DFT results

Crystal & Symmetry & System & Theory & Result \\
\hline
ZnMgS$_2$ & No. 122 & - & LDA+U & computed band gap 2.83 eV \\
Ga$_2$BP$_3$ & No. 156 & +1.2% strain applied along the [0001] axis & B3LYP & computed lowest direct band-gap energy E$_{dir}$ 2.195 eV \\
Sr2SiO4 & Fddd & - & LDA & electron effective mass m* 0.42 m_e \\
Zr$_4$Si$_3$Ge$_5$ & No. 8 & - & HSE06 & formation energy per atom -0.67 eV per atom \\